{"formula": "Ag2RbSbSe4", "sg": "No. 121", "xc": "r2SCAN+rVV10", "Rb 4p orbital occupancy per atom": 6.0, "rubidium 4p band centre (filled states only, valence band top at zero) [eV]": -10.88, "Ag 4d orbital occupancy per atom": 9.9, "silver 4d band centre (filled states only, valence band top at zero) [eV]": -3.80, "Sb 5s orbital occupancy per atom": 1.5, "antimony 5s band centre (filled states only, valence band top at zero) [eV]": -11.12}
{"formula": "CoAsTe", "sg": "No. 61", "xc": "r²SCAN", "Te 5s orbital occupancy per atom": 1.8, "tellurium 5s band centre (filled states only, valence band top at zero) [eV]": -11.99, "Te 5p orbital occupancy per atom": 4.1, "tellurium 5p band centre (filled states only, valence band top at zero) [eV]": -3.93}
{"formula": "PtV", "sg": "No. 51", "xc": "r²SCAN", "V 3d orbital occupancy per atom": 3.9, "normalized first moment of the occupied V 3d projected density of states about E_F [eV]": -1.96, "Pt 5d orbital occupancy per atom": 8.9, "normalized first moment of the occupied Pt 5d projected density of states about E_F [eV]": -4.29}
{"formula": "Al3Zn2Ba", "sg": "No. 191", "xc": "r²SCAN", "Ba 5p orbital occupancy per atom": 6.0, "normalized first moment of the occupied Ba 5p projected density of states about E_F [eV]": -13.54, "Zn 3d orbital occupancy per atom": 9.9, "normalized first moment of the occupied Zn 3d projected density of states about E_F [eV]": -7.87, "Al 3p orbital occupancy per atom": 2.8, "normalized first moment of the occupied Al 3p projected density of states about E_F [eV]": -3.19}
{"formula": "Tl6Te3S", "sg": "C2/m", "xc": "r2SCAN+rVV10", "Tl 6s orbital occupancy per atom": 1.7, "normalized first moment of the occupied Tl 6s projected density of states about E_F [eV]": -5.41, "Tl 6p orbital occupancy per atom": 1.2, "Te 5s orbital occupancy per atom": 1.8, "normalized first moment of the occupied Te 5s projected density of states about E_F [eV]": -10.92, "Te 5p orbital occupancy per atom": 4.2}
{"formula": "Y2PaMoO8", "sg": "Cmmm", "xc": "r²SCAN", "Y 4d orbital occupancy per atom": 1.1, "yttrium 4d band centre (filled states only, valence band top at zero) [eV]": -4.65, "Pa 6d orbital occupancy per atom": 1.5, "protactinium 6d band centre (filled states only, valence band top at zero) [eV]": -5.12, "Pa 5f orbital occupancy per atom": 1.5, "protactinium 5f band centre (filled states only, valence band top at zero) [eV]": -3.65}
{"formula": "Cs2PO3F", "sg": "Pnma", "xc": "r²SCAN", "Cs 5p orbital occupancy per atom": 5.9, "cesium 5p band centre (filled states only, valence band top at zero) [eV]": -6.44, "P 3p orbital occupancy per atom": 1.1, "phosphorus 3p band centre (filled states only, valence band top at zero) [eV]": -4.40, "O 2p orbital occupancy per atom": 5.1, "oxygen 2p band centre (filled states only, valence band top at zero) [eV]": -2.00}
{"formula": "Rb4P2Se6·4H2O", "sg": "No. 58", "xc": "r²SCAN", "O 2p orbital occupancy per atom": 5.0, "oxygen 2p band centre (filled states only, valence band top at zero) [eV]": -5.66, "Se 4p orbital occupancy per atom": 4.6, "selenium 4p band centre (filled states only, valence band top at zero) [eV]": -1.76}
{"formula": "HfSiP", "sg": "No. 129", "xc": "r²SCAN", "Hf 5d orbital occupancy per atom": 3.2, "Si 3p orbital occupancy per atom": 2.8, "P 3p orbital occupancy per atom": 3.6, "normalized first moment of the occupied P 3p projected density of states about E_F [eV]": -2.79}
{"formula": "Al4Ni13Sb2Si2O28", "sg": "No. 12", "xc": "r2SCAN+U", "Ni 3d orbital occupancy per atom": 8.2, "nickel 3d band centre (filled states only, valence band top at zero) [eV]": -2.91, "Al 3p orbital occupancy per atom": 0.7, "aluminum 3p band centre (filled states only, valence band top at zero) [eV]": -4.69, "Sb 5s orbital occupancy per atom": 0.7, "antimony 5s band centre (filled states only, valence band top at zero) [eV]": -8.52}
{"formula": "ZnPt6Ti", "sg": "No. 123", "xc": "r²SCAN", "Ti 3d orbital occupancy per atom": 2.8, "normalized first moment of the occupied Ti 3d projected density of states about E_F [eV]": -3.04, "Pt 5d orbital occupancy per atom": 9.0, "normalized first moment of the occupied Pt 5d projected density of states about E_F [eV]": -3.60, "Zn 3d orbital occupancy per atom": 10, "normalized first moment of the occupied Zn 3d projected density of states about E_F [eV]": -7.15}
{"formula": "C14H14F3NO3", "sg": "No. 2", "xc": "r2SCAN+rVV10", "C 2p orbital occupancy per atom": 2.6, "carbon 2p band centre (filled states only, valence band top at zero) [eV]": -5.38, "H 1s orbital occupancy per atom": 0.7, "hydrogen 1s band centre (filled states only, valence band top at zero) [eV]": -5.92, "O 2p orbital occupancy per atom": 4.5, "oxygen 2p band centre (filled states only, valence band top at zero) [eV]": -3.60}
{"formula": "CaPdCuGe2", "sg": "I-4m2", "xc": "r²SCAN", "Pd 4d orbital occupancy per atom": 9.3, "normalized first moment of the occupied Pd 4d projected density of states about E_F [eV]": -3.60, "Cu 3d orbital occupancy per atom": 9.7, "normalized first moment of the occupied Cu 3d projected density of states about E_F [eV]": -3.26, "Ge 4s orbital occupancy per atom": 1.5, "normalized first moment of the occupied Ge 4s projected density of states about E_F [eV]": -8.91}
{"formula": "Hf4Rh2In5", "sg": "P2/m", "xc": "r²SCAN", "In 5p orbital occupancy per atom": 2.2, "normalized first moment of the occupied In 5p projected density of states about E_F [eV]": -3.10}
{"formula": "AmB4O8", "sg": "No. 15", "xc": "r²SCAN", "O 2p orbital occupancy per atom": 4.8, "oxygen 2p band centre (filled states only, valence band top at zero) [eV]": -3.69}
{"formula": "BiIn2Se4", "sg": "Imma", "xc": "r2SCAN+rVV10", "Se 4p orbital occupancy per atom": 4.5, "normalized first moment of the occupied Se 4p projected density of states about E_F [eV]": -3.66}
{"formula": "ScZnKTe3", "sg": "No. 63", "xc": "r2SCAN+rVV10", "K 3p orbital occupancy per atom": 6.0, "potassium 3p band centre (filled states only, valence band top at zero) [eV]": -14.27, "Zn 3d orbital occupancy per atom": 10, "zinc 3d band centre (filled states only, valence band top at zero) [eV]": -7.21, "Sc 3d orbital occupancy per atom": 1.7, "scandium 3d band centre (filled states only, valence band top at zero) [eV]": -2.31}
{"formula": "Tc2O5F4", "sg": "No. 14", "xc": "r2SCAN+rVV10", "Tc 4d orbital occupancy per atom": 4.1, "technetium 4d band centre (filled states only, valence band top at zero) [eV]": -4.71, "O 2p orbital occupancy per atom": 4.4, "oxygen 2p band centre (filled states only, valence band top at zero) [eV]": -2.10, "F 2p orbital occupancy per atom": 5.5, "fluorine 2p band centre (filled states only, valence band top at zero) [eV]": -3.18}
{"formula": "C2H8CdCl2N4S2", "sg": "No. 31", "xc": "r2SCAN+rVV10", "H 1s orbital occupancy per atom": 0.5, "hydrogen 1s band centre (filled states only, valence band top at zero) [eV]": -7.97, "S 3p orbital occupancy per atom": 4.5, "sulfur 3p band centre (filled states only, valence band top at zero) [eV]": -1.59, "Cl 3p orbital occupancy per atom": 5.7, "chlorine 3p band centre (filled states only, valence band top at zero) [eV]": -1.86}
{"formula": "Rh5WMg2B2", "sg": "No. 127", "xc": "r²SCAN", "W 5d orbital occupancy per atom": 4.8, "normalized first moment of the occupied W 5d projected density of states about E_F [eV]": -3.29, "Rh 4d orbital occupancy per atom": 8.3, "normalized first moment of the occupied Rh 4d projected density of states about E_F [eV]": -3.41, "B 2p orbital occupancy per atom": 2.5, "normalized first moment of the occupied B 2p projected density of states about E_F [eV]": -4.93}
{"formula": "Cd2OSe", "sg": "Pnma", "xc": "r²SCAN", "Cd 4d orbital occupancy per atom": 9.9, "normalized first moment of the occupied Cd 4d projected density of states about E_F [eV]": -7.87, "O 2p orbital occupancy per atom": 5.3, "normalized first moment of the occupied O 2p projected density of states about E_F [eV]": -2.84, "Se 4p orbital occupancy per atom": 5.2, "normalized first moment of the occupied Se 4p projected density of states about E_F [eV]": -2.14}
{"formula": "Li8Hg3", "sg": "R-3m", "xc": "r²SCAN", "Hg 5d orbital occupancy per atom": 10, "normalized first moment of the occupied Hg 5d projected density of states about E_F [eV]": -7.52}
{"formula": "KHgSnBr5", "sg": "C2/c", "xc": "r2SCAN+rVV10", "Sn 5p orbital occupancy per atom": 1.4, "Br 4p orbital occupancy per atom": 5.5, "bromine 4p band centre (filled states only, valence band top at zero) [eV]": -2.43}
{"formula": "Y6GaBi2", "sg": "P-62m", "xc": "r2SCAN+rVV10", "Bi 6s orbital occupancy per atom": 1.6, "normalized first moment of the occupied Bi 6s projected density of states about E_F [eV]": -11.67, "Bi 6p orbital occupancy per atom": 3.8, "normalized first moment of the occupied Bi 6p projected density of states about E_F [eV]": -3.29}